Crystal & Space group & Method & Magnetic moment [Bohr magnetons per atom] \\
\hline
VCrPt4 & Pmmn & PBEsol & 0.00 \\